Task: estimate the HISS result for the (010) surface of Al6Co5Fe (Cmmm) (12.0 Å thin film).
Answer: density of states within about 0.2 eV of the Fermi level 0.210 states/eV per atom

Q: What does HISS give for PdNaKSe2 (Cmc21)?
A: The mean electron effective mass is 0.58 electron masses.

Q: What does HSE06 give for the (010) surface of InGa2P2Sb (Cm) (4.1 Å film)?
A: The mean distance to the nearest neighbour is 2.390 Å, the distance between the film's outermost nuclei is 3.219 Å and the shortest distance between two atoms is 2.291 Å.

Task: estimate the HSE06 result for TaHfSeS3 (Pm).
Answer: computed band gap 0.0 eV